Simulation summary

Within HSE06 on r²SCAN geometries, an O atom (bonded to 2 In and 2 Ga; 2.70 Å from the defect) at an O vacancy with one H 2.6 Å away (charge -1; as H on metal; the missing O was bonded to 3 In; the metals nearest to the vacant site are In at 1.5 Å, In at 2.0 Å, In at 2.3 Å, Ga at 3.1 Å and Zn at 3.2 Å) in a-In–Ga–Zn–O with cation ratio In:Ga:Zn = 2:3:1 (remark: such values missed their lab check; a learned potential made the glass; metals trap two of the electrons, and in HSE06 such forms are almost never as stable as charge +1) is found to have a ¹⁷O quadrupolar coupling constant C_Q of 4.48 MHz.